DFT results

1. Nb7Mo (P4/mmm): HSE density of states within about 0.2 eV of the Fermi level 1.086 states/eV per atom
2. NbScAs (P4/nmm, No. 129): MS-PBEl (remark: doubtful: it includes the strain energy of another functional's geometry) energy of formation -0.9 eV per atom